Simulation summary

Crystal; Space group; Theory; Result
FeVAsO6; P42nm; r²SCAN+U shifted to the HSE06 gap; "n∞ 2.34; ε∞ 5.48; index of refraction n for 589 nm light 2.47; optical anisotropy Δn in the long-wavelength limit 0.130; birefringence at 589 nm 0.142; Abbe number 13"
cubic ordered Cr₃Ga₀.₅Al₀.₅; Pm-3, No. 200; r2SCAN meta-GGA; "volume-normalised absorption cross-section of a small spherical particle in water over 400–700 nm 10 μm²/μm³; volume-normalised absorption cross-section of a small spherical particle in water over 700–1350 nm 4.6 μm²/μm³"